Simulation summary

| crystal | symmetry | functional | result |
|---|---|---|---|
| WReS3Se | #8 | rVV10 | average DOS within approximately ±0.2 eV of the Fermi level 0.484 states/eV per atom |
| Ba3Zn2Ge2 | #71 | r2SCAN | average DOS within approximately ±0.4 eV of the Fermi level 0.521 states/eV per atom |